Relaxed structures from a DFT study of a Si dangling bond (backed by two O and one Si) near the interface of SiO2 on Si(111)

They can include metastable forms and reference structures, such as a clean host or a free molecule. Learned potentials proposed many of the starting structures, and made any amorphous part.

A reaction's end (FH7O85Si182), relaxed in r2SCAN:
275
Lattice="11.5491 0 0 0 13.3358 0 -0.2515 0.7446 30.4363" pbc="T T T"
Si 9.54 3.623 0.55
Si 7.603 0.2 0.633
Si 11.433 0.285 0.683
Si 1.954 3.451 0.722
Si 0.028 6.897 0.725
Si 3.747 6.934 0.735
Si 1.851 10.275 0.706
Si 5.605 10.333 0.683
Si 9.586 10.26 0.658
Si 3.777 0.39 0.762
Si 5.67 3.6 0.8
Si 7.614 6.85 0.839
Si 7.589 9.166 1.335
Si 7.642 2.462 1.378
Si 11.457 2.509 1.429
Si 1.845 12.522 1.419
Si 1.892 5.715 1.48
Si 9.607 5.805 1.477
Si 11.49 9.136 1.475
Si 3.75 9.155 1.514
Si 5.667 12.524 1.495
Si 9.535 12.472 1.462
Si 5.655 5.816 1.57
Si 3.817 2.5 1.735
Si 7.617 9.159 3.74
Si 7.644 2.473 3.772
Si 11.472 2.496 3.808
Si 1.872 5.774 3.843
Si 9.586 5.803 3.832
Si 11.477 9.143 3.827
Si 1.847 12.5 3.796
Si 5.689 12.501 3.849
Si 9.545 12.481 3.818
Si 5.684 5.821 3.902
Si 3.774 9.155 3.858
Si 3.791 2.489 4.027
Si 1.825 1.365 4.649
Si 9.554 1.371 4.599
Si 7.64 4.697 4.591
Si 11.488 4.695 4.643
Si 1.849 8.017 4.603
Si 9.534 8.043 4.586
Si 5.712 8.06 4.622
Si 3.759 11.387 4.625
Si 7.619 11.364 4.592
Si 11.476 11.375 4.597
Si 5.742 1.369 4.665
Si 3.778 4.719 4.72
Si 1.837 1.363 7.008
Si 5.731 1.366 7.01
Si 9.556 1.372 6.964
Si 3.784 4.715 7.047
Si 7.642 4.708 6.954
Si 11.489 4.704 6.992
Si 1.858 8.03 6.959
Si 9.548 8.043 6.96
Si 5.716 8.056 6.98
Si 3.772 11.383 6.986
Si 7.633 11.365 6.957
Si 11.476 11.375 6.958
Si 1.841 10.253 7.744
Si 7.645 0.243 7.768
Si 11.459 0.249 7.782
Si 3.782 0.268 7.784
Si 1.851 3.59 7.789
Si 5.728 3.598 7.765
Si 9.555 3.595 7.75
Si 3.785 6.946 7.773
Si 7.628 6.93 7.766
Si 11.48 6.935 7.753
Si 5.705 10.276 7.767
Si 9.556 10.264 7.76
Si 11.459 0.249 10.142
Si 1.859 3.596 10.137
Si 5.738 3.599 10.111
Si 9.56 3.602 10.1
Si -0.051 6.937 10.114
Si 3.79 6.938 10.121
Si 7.631 6.936 10.134
Si 1.84 10.249 10.099
Si 5.712 10.277 10.126
Si 9.563 10.27 10.129
Si 7.64 13.582 10.121
Si 3.786 0.27 10.153
Si -0.082 2.485 10.892
Si 3.807 2.518 10.899
Si 7.653 2.468 10.89
Si 1.872 5.82 10.917
Si 5.699 5.81 10.916
Si 9.572 5.83 10.879
Si -0.078 9.145 10.939
Si 3.774 9.163 10.88
Si 7.639 9.168 10.915
Si 1.845 12.463 10.885
Si 5.715 12.49 10.939
Si 9.534 12.481 10.963
Si -0.073 2.488 13.237
Si 3.824 2.547 13.249
Si 7.671 2.467 13.239
Si 9.594 5.836 13.225
Si 3.773 9.163 13.22
Si 1.84 12.448 13.232
Si 1.892 5.82 13.282
Si 5.694 5.8 13.278
Si -0.085 9.138 13.316
Si 7.646 9.175 13.278
Si 5.717 12.495 13.308
Si 9.512 12.492 13.34
Si 1.893 1.372 13.855
Si 7.676 4.704 13.932
Si 5.725 1.412 14.036
Si -0.045 4.709 14.025
Si 5.702 8.05 13.954
Si 3.777 11.366 14.035
Si 9.578 1.392 14.126
Si 1.878 8.042 14.056
Si 9.523 8.02 14.115
Si -0.111 11.374 14.069
Si 3.779 4.73 14.209
Si 7.599 11.361 14.197
Si 1.928 1.346 16.14
Si 7.712 4.678 16.244
Si 5.695 8.051 16.27
Si 5.725 1.431 16.382
Si -0.011 4.722 16.373
Si 1.901 8.052 16.412
Si 3.752 11.36 16.384
Si 11.38 11.363 16.426
Si 9.608 1.418 16.522
Si 9.488 7.962 16.505
Si 7.559 11.341 16.624
Si 3.778 4.73 16.668
Si 3.806 13.601 17.049
Si 7.469 6.814 17.145
Si 1.778 10.291 17.105
Si 0.062 13.616 17.076
Si 1.804 3.447 17.17
Si 5.832 3.665 17.174
Si 9.627 3.694 17.247
Si -0.032 6.947 17.15
Si 7.611 13.655 17.189
Si 3.861 7.053 17.327
Si 5.567 10.165 17.288
Si 9.5 10.164 17.314
H 3.756 13.635 18.529
O 1.448 2.957 18.723
O 6.967 6.52 18.712
O 1.658 10.333 18.738
O 0.507 13.751 18.669
O 7.418 0.54 18.816
O 6.252 3.913 18.766
O 9.748 3.936 18.886
O 4.151 7.459 18.925
O 5.262 9.864 18.905
O 9.566 9.909 18.96
Si 0.175 6.88 19.465
Si 1.155 1.604 19.564
H 4.163 3.336 19.675
H 3.482 3.625 19.72
Si 6.626 5.226 19.656
F 1.334 5.829 19.775
Si 4.552 8.741 19.869
O 7.984 11.65 20.041
O 10.328 6.287 20.074
O 0.628 8.302 20.119
Si 9.571 4.843 20.229
Si 1.632 9.591 20.164
Si 8.014 13.256 20.168
O 2.493 1.059 20.286
Si 8.911 10.368 20.368
O 9.516 13.781 20.39
O 7.983 4.974 20.494
O 3.158 9.219 20.537
O 0.095 1.904 20.739
O 5.361 5.436 20.652
O 7.999 9.239 21.072
O 5.54 8.499 21.151
O 1.123 10.671 21.241
O 10.056 10.74 21.423
O 7.162 13.713 21.426
Si 10.615 0.898 21.475
O 4.745 1.358 21.536
O 10.182 4.165 21.539
Si 3.146 1.437 21.707
Si -0.121 11.302 22.037
O -0.161 12.914 21.984
Si 6.715 9.18 22.061
O 2.703 2.932 22.155
Si 5.198 5.544 22.259
Si 6.008 0.863 22.4
O 1.366 6.803 22.607
O 6.309 10.661 22.583
O 9.996 1.796 22.682
O 6.636 6.131 22.685
O 3.931 6.454 22.734
Si 10.441 3.355 22.898
O 2.645 13.748 22.867
O 5.124 4.121 23.028
H 0.586 7.202 22.999
O 6.605 2.025 23.333
O 0.427 3.41 23.306
O 5.551 13.002 23.358
O 7.084 8.443 23.478
Si 1.998 3.373 23.55
Si 2.555 6.334 23.606
O -0.011 10.827 23.564
Si 6.034 11.57 23.89
Si 7.007 6.922 24.027
Si 5.99 3.288 24.105
O 9.693 4.058 24.128
O 2.477 4.798 24.075
Si 2.274 0.69 24.429
O 8.405 6.358 24.65
O 2.366 2.279 24.684
O 0.75 13.595 24.692
O 7.214 4.077 24.774
O 4.822 11.022 24.802
O 7.339 11.738 24.849
O 2.297 10.859 24.939
H 9.861 13.055 24.869
O 2.391 7.142 25.012
Si 0.714 10.567 24.971
Si 8.626 4.788 25.063
O 5.771 6.633 25.059
O 5.022 2.852 25.323
O 0.577 9.004 25.3
O 3.307 13.224 25.377
Si 3.545 11.635 25.584
Si 11.103 13.046 25.636
Si 1.482 7.926 26.093
O 0.019 11.538 26.062
Si 7.547 11.97 26.441
O 9.062 4.663 26.615
Si 5.721 6.258 26.641
O 7.535 13.539 26.822
Si 5.078 3.237 26.893
O 8.948 11.286 26.885
O 10.924 13.963 26.944
O 5.792 4.69 27.014
O 0.36 7.113 26.961
O 7.036 7.011 27.159
O 2.482 8.595 27.181
O 3.76 11.407 27.175
O 4.356 6.779 27.297
O 6.37 11.255 27.258
O 3.618 3.302 27.558
O 5.899 2.103 27.686
O 8.463 2.422 27.813
O 10.918 3.155 27.781
O 10.639 9.361 27.787
Si 7.293 1.343 27.942
O 1.548 1.763 27.909
Si 9.405 3.717 27.885
Si -0.053 1.661 28.029
Si 3.763 8.079 28.027
O 4.914 9.208 28.035
Si 5.027 10.817 27.999
O 9.475 7.04 28.08
Si 10.916 7.773 28.068
Si 9.318 10.262 28.079
O 8.075 9.227 28.244
Si 7.976 7.615 28.288
Si 2.679 2.625 28.674
O 9.222 4.445 29.326
O 9.477 11.103 29.447
O 7.296 14.054 29.431
O 11.064 1.09 29.477
O 0.018 7.6 29.529
O 3.358 7.696 29.53
O 5.072 11.351 29.513
O 3.511 1.572 29.596
O 1.983 3.808 29.562
O 7.285 7.208 29.674
H 1.619 10.971 29.65
H 5.253 4.364 29.755

A reaction's end (FH7O85Si182), relaxed in HSE06:
275
Lattice="11.5491 0 0 0 13.3358 0 -0.2515 0.7446 30.4363" pbc="T T T"
Si 9.548 3.62 0.553
Si 7.611 0.209 0.655
Si 11.444 0.283 0.703
Si 1.962 3.453 0.745
Si 0.031 6.902 0.737
Si 3.755 6.937 0.745
Si 1.853 10.28 0.736
Si 5.604 10.334 0.696
Si 9.587 10.259 0.681
Si 3.782 0.393 0.79
Si 5.678 3.602 0.832
Si 7.622 6.857 0.863
Si 7.652 2.467 1.402
Si 11.463 2.509 1.443
Si 7.589 9.171 1.361
Si 1.852 12.523 1.448
Si 1.898 5.719 1.487
Si 9.614 5.802 1.487
Si 11.493 9.138 1.497
Si 3.752 9.155 1.531
Si 5.674 12.525 1.508
Si 9.542 12.474 1.477
Si 5.661 5.82 1.586
Si 3.823 2.503 1.76
Si 7.649 2.473 3.789
Si 11.473 2.494 3.819
Si 1.874 5.774 3.85
Si 9.589 5.8 3.841
Si 11.478 9.141 3.845
Si 7.617 9.159 3.759
Si 1.849 12.499 3.818
Si 9.548 12.48 3.831
Si 5.685 5.822 3.915
Si 3.775 9.152 3.872
Si 5.692 12.498 3.86
Si 3.793 2.487 4.047
Si 9.557 1.368 4.611
Si 7.642 4.697 4.6
Si 1.85 8.014 4.614
Si 9.535 8.039 4.595
Si 5.713 8.058 4.635
Si 3.762 11.383 4.636
Si 7.621 11.364 4.605
Si 11.477 11.373 4.61
Si 1.825 1.364 4.662
Si 5.745 1.366 4.673
Si 3.778 4.72 4.728
Si 11.491 4.694 4.65
Si 1.834 1.358 7.017
Si 5.73 1.361 7.015
Si 9.555 1.367 6.971
Si 7.641 4.705 6.958
Si 11.487 4.7 6.996
Si 1.855 8.024 6.966
Si 9.546 8.037 6.966
Si 5.714 8.052 6.989
Si 3.771 11.376 6.994
Si 7.631 11.36 6.966
Si 11.474 11.37 6.967
Si 3.781 4.712 7.053
Si 1.839 10.246 7.748
Si 7.644 0.239 7.771
Si 11.456 0.243 7.787
Si 3.78 0.262 7.785
Si 1.849 3.586 7.791
Si 5.727 3.593 7.764
Si 9.553 3.591 7.752
Si 3.783 6.941 7.777
Si 7.627 6.924 7.77
Si 11.477 6.929 7.757
Si 5.703 10.27 7.773
Si 9.554 10.257 7.764
Si 3.78 0.261 10.149
Si 1.854 3.589 10.135
Si 5.735 3.592 10.106
Si 9.554 3.596 10.099
Si -0.059 6.929 10.115
Si 3.785 6.928 10.121
Si 7.627 6.928 10.135
Si 1.834 10.237 10.1
Si 5.707 10.267 10.128
Si 9.558 10.26 10.129
Si 7.635 13.574 10.119
Si 11.453 13.577 10.142
Si -0.089 2.478 10.885
Si 3.803 2.509 10.887
Si 7.648 2.46 10.884
Si 1.866 5.812 10.911
Si 5.696 5.802 10.91
Si 9.566 5.822 10.883
Si -0.084 9.135 10.939
Si 3.769 9.151 10.877
Si 7.635 9.158 10.914
Si 1.84 12.453 10.877
Si 5.71 12.481 10.931
Si 9.528 12.472 10.958
Si -0.084 2.48 13.225
Si 3.82 2.538 13.231
Si 7.663 2.456 13.23
Si 9.584 5.825 13.229
Si 3.766 9.146 13.215
Si 1.831 12.434 13.219
Si 1.884 5.81 13.27
Si 5.69 5.79 13.268
Si -0.095 9.123 13.313
Si 7.64 9.16 13.274
Si 5.708 12.484 13.295
Si 9.503 12.48 13.329
Si 1.886 1.362 13.822
Si 7.665 4.688 13.93
Si 5.716 1.399 14.021
Si -0.05 4.699 14.017
Si 5.698 8.037 13.95
Si 3.769 11.352 14.014
Si 9.57 1.38 14.112
Si 1.87 8.028 14.051
Si 9.514 8.007 14.122
Si 11.427 11.361 14.055
Si 3.773 4.721 14.184
Si 7.588 11.347 14.181
Si 1.919 1.312 16.102
Si 7.685 4.652 16.243
Si 5.689 8.03 16.267
Si 5.712 1.416 16.365
Si -0.026 4.711 16.364
Si 1.885 8.033 16.404
Si 3.737 11.337 16.356
Si 11.361 11.343 16.409
Si 9.597 1.406 16.504
Si 9.479 7.938 16.512
Si 3.762 4.725 16.629
Si 7.54 11.325 16.598
Si 0.052 13.599 17.038
Si 3.797 13.575 17.016
Si 1.803 3.421 17.101
Si 7.458 6.785 17.148
Si 1.763 10.274 17.08
Si 5.793 3.646 17.168
Si 9.612 3.682 17.23
Si -0.036 6.928 17.171
Si 7.6 13.636 17.165
Si 3.849 7.043 17.317
Si 5.549 10.149 17.27
Si 9.476 10.152 17.303
H 3.733 13.611 18.494
O 0.538 13.756 18.619
O 1.538 2.949 18.714
O 6.962 6.465 18.708
O 1.654 10.331 18.71
O 7.413 0.516 18.788
O 6.146 3.892 18.768
O 9.753 3.937 18.862
O 4.152 7.464 18.904
O 5.237 9.868 18.885
O 9.528 9.941 18.949
Si 1.187 1.574 19.537
H 2.453 4.046 19.535
Si 0.124 6.872 19.51
F 3.084 4.724 19.687
Si 6.588 5.181 19.655
H 1.129 5.894 19.949
Si 4.532 8.746 19.853
O 10.194 6.332 20.012
O 0.567 8.341 20.097
Si 1.606 9.595 20.137
O 7.973 11.669 20.086
Si 9.534 4.85 20.195
Si 8.015 13.274 20.153
O 2.529 1.056 20.265
O 9.524 13.792 20.336
Si 8.897 10.378 20.372
O 7.948 4.879 20.47
O 3.127 9.206 20.508
O 0.119 1.886 20.694
O 5.378 5.436 20.691
O 5.522 8.526 21.139
O 7.985 9.247 21.066
O 1.118 10.7 21.201
Si 10.612 0.905 21.431
O 10.057 10.725 21.418
O 7.187 13.792 21.401
O 4.754 1.368 21.545
O 10.209 4.207 21.496
Si 3.159 1.433 21.699
Si -0.124 11.305 22.016
O 11.358 12.918 21.967
O 2.695 2.927 22.116
Si 6.706 9.177 22.056
Si 5.21 5.535 22.289
Si 6.028 0.883 22.396
O 9.982 1.824 22.61
O 1.407 6.885 22.605
O 6.313 10.646 22.61
O 6.656 6.101 22.715
Si 10.434 3.376 22.848
O 3.962 6.463 22.774
O 2.642 13.752 22.854
H 0.647 7.314 22.997
O 5.119 4.121 23.07
O 0.417 3.393 23.262
O 5.593 12.998 23.328
O 6.603 2.03 23.356
Si 1.986 3.378 23.507
O 7.092 8.425 23.459
O 0.021 10.827 23.538
Si 2.565 6.355 23.606
Si 6.047 11.576 23.897
O 2.435 4.811 24.02
Si 7.025 6.917 24.037
Si 5.998 3.291 24.136
O 9.686 4.068 24.083
Si 2.276 0.705 24.414
O 2.368 2.296 24.644
O 8.421 6.356 24.665
O 0.757 13.609 24.692
O 7.229 4.073 24.799
O 4.825 11.056 24.807
O 2.304 10.881 24.95
O 7.34 11.748 24.87
H 9.865 13.101 24.886
O 2.382 7.122 25.031
Si 0.727 10.574 24.955
Si 8.646 4.783 25.059
O 5.797 6.651 25.08
O 0.6 9.011 25.287
O 5.038 2.854 25.357
O 3.31 13.248 25.364
Si 3.549 11.663 25.588
Si 11.116 13.057 25.639
O 0.01 11.538 26.032
Si 1.478 7.927 26.099
Si 7.541 11.978 26.462
O 9.111 4.642 26.602
Si 5.731 6.272 26.656
O 7.52 13.543 26.848
Si 5.09 3.25 26.922
O 8.941 11.302 26.913
O 5.79 4.707 27.03
O 0.347 7.133 26.967
O 10.968 13.947 26.966
O 7.042 7.012 27.19
O 2.474 8.586 27.193
O 3.764 11.445 27.179
O 4.365 6.796 27.302
O 6.365 11.26 27.272
O 3.635 3.309 27.593
O 5.917 2.128 27.72
O 8.481 2.418 27.802
O 10.936 3.139 27.798
O 10.633 9.373 27.796
O 1.571 1.77 27.933
Si 9.428 3.706 27.885
Si 7.304 1.356 27.961
Si 3.761 8.087 28.034
O 4.891 9.23 28.029
Si 5.017 10.834 28.007
Si -0.026 1.651 28.051
O 9.477 7.051 28.1
Si 10.912 7.789 28.081
Si 9.313 10.27 28.096
O 8.075 9.234 28.25
Si 7.981 7.625 28.309
Si 2.694 2.632 28.704
O 9.235 4.425 29.33
O 7.317 0.748 29.454
O 11.096 1.082 29.499
O 0.011 7.621 29.542
O 3.378 7.704 29.542
O 9.475 11.09 29.473
O 5.07 11.346 29.527
O 3.515 1.577 29.629
O 1.996 3.812 29.589
O 7.299 7.231 29.699
H 1.617 10.984 29.681
H 5.267 4.363 29.788

A reaction's end (FH7O85Si182), relaxed in HSE06:
275
Lattice="11.5491 0 0 0 13.3358 0 -0.2515 0.7446 30.4363" pbc="T T T"
Si 9.551 3.619 0.555
Si 7.61 0.206 0.656
Si 11.445 0.286 0.705
Si 1.96 3.455 0.748
Si 0.033 6.906 0.743
Si 3.759 6.934 0.75
Si 1.852 10.282 0.735
Si 5.605 10.337 0.695
Si 9.589 10.259 0.679
Si 3.781 0.396 0.793
Si 5.678 3.603 0.831
Si 7.623 6.858 0.855
Si 7.652 2.467 1.399
Si 11.463 2.511 1.448
Si 7.59 9.172 1.357
Si 1.852 12.525 1.448
Si 1.898 5.721 1.491
Si 9.614 5.803 1.484
Si 11.493 9.141 1.501
Si 3.752 9.156 1.526
Si 5.673 12.526 1.51
Si 9.543 12.475 1.475
Si 5.665 5.821 1.587
Si 3.823 2.506 1.76
Si 7.647 2.478 3.786
Si 11.472 2.5 3.822
Si 9.587 5.806 3.838
Si 11.476 9.147 3.847
Si 7.616 9.165 3.756
Si 1.847 12.505 3.817
Si 9.547 12.486 3.828
Si 1.872 5.78 3.852
Si 5.686 5.827 3.916
Si 3.774 9.158 3.869
Si 5.69 12.504 3.861
Si 3.791 2.494 4.048
Si 9.555 1.374 4.61
Si 7.641 4.702 4.599
Si 1.85 8.021 4.614
Si 9.533 8.045 4.594
Si 5.711 8.065 4.633
Si 3.759 11.39 4.634
Si 7.619 11.37 4.601
Si 11.475 11.38 4.609
Si 1.823 1.37 4.662
Si 5.743 1.373 4.673
Si 3.778 4.726 4.729
Si 11.489 4.701 4.65
Si 1.831 1.368 7.016
Si 5.727 1.37 7.014
Si 9.552 1.376 6.97
Si 7.639 4.713 6.957
Si 11.484 4.709 6.996
Si 1.853 8.034 6.966
Si 9.542 8.046 6.965
Si 5.711 8.061 6.987
Si 3.766 11.387 6.99
Si 7.628 11.371 6.961
Si 11.47 11.38 6.964
Si 3.779 4.721 7.052
Si 1.835 10.258 7.745
Si 7.641 0.248 7.769
Si 3.776 0.273 7.784
Si 11.453 0.253 7.785
Si 1.846 3.596 7.79
Si 5.724 3.602 7.763
Si 9.55 3.6 7.75
Si 7.623 6.932 7.768
Si 11.474 6.939 7.756
Si 3.78 6.95 7.777
Si 5.698 10.282 7.764
Si 9.55 10.267 7.758
Si 3.775 0.275 10.148
Si 7.631 0.252 10.117
Si 11.449 0.254 10.14
Si 1.849 3.601 10.134
Si 5.73 3.604 10.105
Si 9.55 3.608 10.097
Si -0.062 6.941 10.114
Si 3.78 6.941 10.121
Si 7.621 6.938 10.132
Si 1.827 10.254 10.096
Si 5.699 10.284 10.117
Si 9.552 10.274 10.122
Si 3.798 2.523 10.89
Si 7.644 2.473 10.884
Si 11.456 2.49 10.883
Si 1.861 5.823 10.913
Si 5.69 5.813 10.911
Si 9.562 5.833 10.879
Si -0.091 9.15 10.932
Si 3.763 9.168 10.867
Si 7.624 9.174 10.896
Si 1.835 12.469 10.879
Si 5.705 12.496 10.927
Si 9.524 12.484 10.954
Si -0.087 2.494 13.223
Si 7.659 2.471 13.23
Si 3.813 2.553 13.235
Si 9.58 5.838 13.224
Si 3.757 9.168 13.202
Si 1.827 12.455 13.223
Si 1.877 5.822 13.274
Si 5.682 5.802 13.27
Si -0.104 9.143 13.305
Si 7.622 9.182 13.25
Si 5.703 12.503 13.291
Si 9.499 12.495 13.324
Si 1.88 1.382 13.836
Si 7.662 4.705 13.929
Si 5.684 8.055 13.932
Si 5.712 1.417 14.023
Si -0.057 4.708 14.023
Si 1.863 8.048 14.033
Si 3.765 11.371 14.012
Si 9.566 1.394 14.109
Si 9.492 8.031 14.088
Si 11.424 11.379 14.054
Si 3.766 4.734 14.193
Si 7.582 11.364 14.17
Si 1.916 1.366 16.119
Si 7.693 4.671 16.242
Si 5.659 8.054 16.246
Si 5.708 1.433 16.367
Si -0.024 4.726 16.371
Si 1.869 8.059 16.382
Si 3.735 11.365 16.356
Si 11.361 11.371 16.409
Si 9.595 1.416 16.499
Si 9.421 7.983 16.466
Si 3.767 4.742 16.644
Si 7.532 11.345 16.586
Si 0.058 13.627 17.049
Si 3.787 13.604 17.019
Si 7.419 6.807 17.13
Si -0.1 6.979 17.068
Si 1.762 10.297 17.072
Si 1.808 3.46 17.175
Si 5.808 3.662 17.168
Si 9.615 3.685 17.233
Si 7.596 13.65 17.16
Si 3.829 7.059 17.307
Si 5.546 10.167 17.262
Si 9.47 10.182 17.289
H 3.734 13.633 18.498
O 0.533 13.77 18.629
O 1.528 2.958 18.738
O 6.906 6.502 18.689
O 1.668 10.341 18.704
O 7.414 0.502 18.786
O 6.193 3.901 18.766
O 9.746 3.893 18.874
O 4.151 7.466 18.894
O 5.253 9.867 18.877
O 9.526 9.943 18.933
F 1.475 6.002 19.444
Si 0.176 6.924 19.356
Si 1.185 1.596 19.549
Si 6.601 5.208 19.645
Si 4.547 8.744 19.841
O 10.437 6.203 20.051
O 0.601 8.326 20.061
Si 1.629 9.594 20.123
O 7.953 11.645 20.092
Si 8.017 13.252 20.146
Si 9.587 4.812 20.208
O 2.513 1.036 20.278
O 9.54 13.732 20.314
O 7.998 5.001 20.431
Si 8.897 10.364 20.362
O 3.149 9.214 20.502
O 0.104 1.869 20.713
O 5.351 5.377 20.674
O 7.997 9.217 21.048
H 1.406 4.518 21.148
O 5.535 8.502 21.125
O 1.121 10.669 21.202
Si 10.609 0.859 21.423
O 10.059 10.703 21.408
O 7.205 13.794 21.395
O 4.758 1.335 21.528
O 10.126 4.125 21.545
H 1.007 4.992 21.548
Si 3.163 1.404 21.702
Si 6.723 9.145 22.045
Si -0.121 11.274 22.014
O -0.177 12.885 21.968
O 2.717 2.897 22.137
Si 5.191 5.495 22.282
Si 6.031 0.857 22.384
O 9.93 1.737 22.608
O 6.334 10.608 22.614
O 6.637 6.066 22.693
O 1.424 7.044 22.664
O 3.94 6.417 22.768
Si 10.399 3.276 22.878
O 2.659 13.729 22.868
O 5.102 4.089 23.074
H 0.737 7.551 23.099
O 0.383 3.224 23.295
O 5.601 12.96 23.3
O 6.584 1.999 23.364
O 7.115 8.379 23.437
Si 1.955 3.341 23.502
O 0.025 10.786 23.534
Si 2.546 6.362 23.615
Si 6.06 11.549 23.891
O 2.314 4.816 23.969
Si 7.033 6.874 24.015
Si 5.983 3.261 24.141
O 9.684 3.976 24.129
Si 2.3 0.696 24.427
O 8.431 6.305 24.63
O 2.393 2.29 24.654
O 0.786 13.59 24.712
O 7.216 4.047 24.794
O 4.838 11.034 24.805
Si 0.743 10.552 24.949
O 2.316 10.88 24.938
O 7.348 11.738 24.867
H 9.889 13.088 24.886
Si 8.641 4.739 25.062
O 5.812 6.625 25.07
O 2.42 7.077 25.076
O 0.641 8.983 25.275
O 5.03 2.84 25.371
O 3.341 13.238 25.371
Si 3.565 11.65 25.584
Si 11.136 13.037 25.645
O 0.019 11.51 26.027
Si 1.506 7.907 26.115
Si 7.546 11.972 26.46
O 9.089 4.632 26.612
Si 5.75 6.262 26.651
O 7.517 13.537 26.846
Si 5.092 3.246 26.933
O 8.949 11.302 26.912
O 5.803 4.698 27.033
O 0.363 7.128 26.98
O 10.983 13.92 26.977
O 7.064 7.005 27.175
O 2.494 8.581 27.206
O 3.772 11.422 27.176
O 4.391 6.795 27.303
O 6.373 11.25 27.27
O 3.639 3.319 27.605
O 5.916 2.12 27.73
O 8.482 2.404 27.816
O 10.933 3.126 27.782
O 10.641 9.37 27.79
O 1.575 1.773 27.931
Si 9.426 3.694 27.889
Si 7.301 1.344 27.966
Si -0.021 1.643 28.048
Si 3.781 8.078 28.044
Si 5.027 10.828 28.01
O 9.489 7.047 28.106
Si 10.923 7.788 28.086
O 4.909 9.223 28.051
Si 9.322 10.267 28.093
O 8.085 9.229 28.244
Si 7.991 7.62 28.303
Si 2.692 2.636 28.707
O 9.244 4.416 29.332
O 7.313 0.731 29.457
O 11.101 1.088 29.501
O 0.019 7.631 29.549
O 3.39 7.685 29.546
O 9.482 11.085 29.471
O 5.076 11.355 29.526
O 3.512 1.58 29.633
O 1.989 3.814 29.591
O 7.299 7.229 29.69
H 1.613 10.987 29.681
H 5.265 4.368 29.788
